theta-Al$_{2}$O$_{3}$, complex of Al-site Ga and a vacancy on the Al sublattice (Ga$_{\mathrm{Al}}$–V$_{\mathrm{Al}}$), charge -2, spin 1/2, on the Al site with 4 O at a mean 1.77 Å and the Al site with 4 O at a mean 1.77 Å, about C1 symmetry, nucleus: O with 4 Al at 1.80 to 2.04 Å, 2.6 Å from the atom with the most spin by DD-PBE0 on HSE06 geometries -> isotropic ¹⁷O hyperfine coupling a -8.06 MHz, axial ¹⁷O hyperfine coupling b (A∥ = a + 2b) -5.39 MHz, quadrupole coupling eQVzz/h of ¹⁷O -0.96 MHz, net spin on the atom (in its Voronoi cell) 0.027 electrons
ordered Hf$_{0.5}$Zr$_{0.5}$O$_{2}$ [Pc], complex of Hf-site Si and Hf-site Si (Si$_{\mathrm{Hf}}$–Si$_{\mathrm{Hf}}$), polar orthorhombic phase, Hf and Zr in alternate (001) planes, charge -1, spin 1/2, about C1 symmetry, nucleus: O with 1 Si at 1.67 Å and 2 Zr at 2.19 to 2.38 Å, 2.38 Å from the atom with the most spin by DD-PBE0 on HSE06 geometries (remark: this charge is never the stable one) -> isotropic ¹⁷O hyperfine coupling a -1.33 MHz, axial ¹⁷O hyperfine coupling b (A∥ = a + 2b) -3.24 MHz, quadrupole coupling eQVzz/h of ¹⁷O -3.62 MHz, net spin on the atom (in its Voronoi cell) 0.044 electrons
monoclinic HfO$_{2}$ [P2$_{1}$/c], Hf-site Ca (Ca$_{\mathrm{Hf}}$), charge -1, spin 1/2, about C1 symmetry, nucleus: O with 3 Hf at 2.04 to 2.19 Å, 2.74 Å from the atom with the most spin by PBEsol on HSE06 geometries (remark: this charge is never the stable one) -> isotropic ¹⁷O hyperfine coupling a -6.08 MHz, axial ¹⁷O hyperfine coupling b (A∥ = a + 2b) -10.5 MHz, net spin on the atom (in its Voronoi cell) 0.067 electrons
β-Ga$_{2}$O$_{3}$ [C2/m], complex of Ga-site Fe and O-site S (Fe$_{\mathrm{Ga}}$–S$_{\mathrm{O}}$), charge +2, spin 5/2, on the O site with 3 Ga at a mean 1.91 Å and the Ga site with 6 O at a mean 2.00 Å, about C1 symmetry, nucleus: O with 2 Ga at 1.84 to 1.96 Å and 1 Fe at 1.94 Å, 1.94 Å from the atom with the most spin by HSE06 -> isotropic ¹⁷O hyperfine coupling a -14.0 MHz, axial ¹⁷O hyperfine coupling b (A∥ = a + 2b) -2.48 MHz, quadrupole coupling eQVzz/h of ¹⁷O 4.54 MHz, field-gradient asymmetry η 0.70, net spin on the atom (in its Voronoi cell) 0.145 electrons, net s spin on the atom (in its PAW sphere) 0.009 electrons
MgO [Fm$\bar{3}$m], complex of Mg-site Al and Mg-site Sc (Al$_{\mathrm{Mg}}$–Sc$_{\mathrm{Mg}}$), charge +1, spin 1/2, about C2v symmetry, nucleus: O with 6 Mg at 2.07 to 2.11 Å, 4.73 Å from the atom with the most spin, mean of 2 alike by PBEsol on HSE06 geometries -> isotropic ¹⁷O hyperfine coupling a -18.4 MHz, axial ¹⁷O hyperfine coupling b (A∥ = a + 2b) -0.12 MHz, quadrupole coupling eQVzz/h of ¹⁷O 0.17 MHz, net spin on the atom (in its Voronoi cell) 0.004 electrons
m-ZrO$_{2}$, complex of Zr-site Hf and an O self-interstitial (Hf$_{\mathrm{Zr}}$–O$_{\mathrm{i}}$), charge -1, spin 1/2, about C1 symmetry, nucleus: O with 1 Hf at 2.05 Å and 2 Zr at 2.07 to 2.12 Å, 4.48 Å from the atom with the most spin by HSE06 (remark: this charge is never the stable one) -> isotropic ¹⁷O hyperfine coupling a -5.20 MHz, axial ¹⁷O hyperfine coupling b (A∥ = a + 2b) -3.03 MHz, quadrupole coupling eQVzz/h of ¹⁷O -0.87 MHz, field-gradient asymmetry η 0.54, net spin on the atom (in its Voronoi cell) 0.017 electrons, net s spin on the atom (in its PAW sphere) 0.001 electrons
rutile TiO2 [P42/mnm], Rh on Ti's site, charge +2, spin 3/2, about C2 symmetry, nucleus: O with 1 Rh at 1.82 Å and 2 Ti at 2.19 to 2.20 Å, 1.82 Å from the atom with the most spin, mean of 2 alike by HSE06 (remark: the ground state is unsure) -> isotropic ¹⁷O hyperfine coupling a -15.3 MHz, axial ¹⁷O hyperfine coupling b (A∥ = a + 2b) -21.9 MHz, quadrupole coupling eQVzz/h of ¹⁷O 3.65 MHz, field-gradient asymmetry η 0.33, net spin on the atom (in its Voronoi cell) 0.625 electrons, net s spin on the atom (in its PAW sphere) 0.010 electrons
cubic Y$_{2}$O$_{3}$, complex of O-site N and O-site N (N$_{\mathrm{O}}$–N$_{\mathrm{O}}$), charge +3, spin 1/2, about C1 symmetry, nucleus: O with 4 Y at 2.28 to 2.31 Å, 3.66 Å from the atom with the most spin by HSE06 -> isotropic ¹⁷O hyperfine coupling a -3.83 MHz, axial ¹⁷O hyperfine coupling b (A∥ = a + 2b) -2.45 MHz, quadrupole coupling eQVzz/h of ¹⁷O 0.91 MHz, field-gradient asymmetry η 0.76, net spin on the atom (in its Voronoi cell) 0.014 electrons, net s spin on the atom (in its PAW sphere) 0.001 electrons